Calculated properties

formula	symmetry	method	saturation magnetization [T]	degree of spin polarisation at the Fermi energy [%]
tetragonal IrRhY₂	P4/mmm, tetragonal	r²SCAN	0.022	8